First-principles data

We ran CCSD(T)//ωB97X-D3(BJ) on the formation of RuH(PH₂)(CO)₃ from Ru(CO)₃ and PH₃ by gas-phase oxidative addition (remark: the same calculation in ωB97M-V missed its lab check on transition metals' reaction enthalpies) and found that its reaction enthalpy ΔHr (298 K) is -166.6 kJ/mol.
We ran finite-field PBEsol on those unreacted O-H bonds that were held in place (4 per cell) around the step O-H* + SiMe3(OEt) → O-SiMe2(OEt)* + CH4 on low-cristobalite SiO₂(101) (single-silanol coverage: 4.9 nm⁻²) (1.6 nm² surface cell) (remark: not checked against measurements; the product may have lower forms; each bond is taken as a local mode) and found that its combined infrared band strength of their stretches following the step, for polarisation normal to the surface is 24 km/mol.